First-principles data

DFT (r2SCAN) predicts that scandium vanadate (No. 13) has an electron band mass of 3.38 m_0.

N12 gives Cs3Rb2LiSb2 (R-3m) an electron band mass of 0.13 m_0.

DFT (r2SCAN) predicts that N₆Sc₅Y (No. 10) (remark: doubtful) has an electron band mass of 0.23 m_0.

DFT (r2SCAN) gives SeTeZn₂ (No. 156) an electron band mass of 0.13 m_0.

hybrid DFT (HSE06) gives HgTe₅Zn₄ (No. 160) an electron band mass of 0.09 m_0.

r2SCAN-L gives CaCdZn2Te4 (R3m) an electron band mass of 0.13 m_0.

LAK gives Al₄As₃InSb₂ (No. 44) an electron band mass of 0.19 m_0.

DFT (PBEsol) predicts that ZrHf2SSe5 (P3m1) has an electron band mass of 0.50 m_0.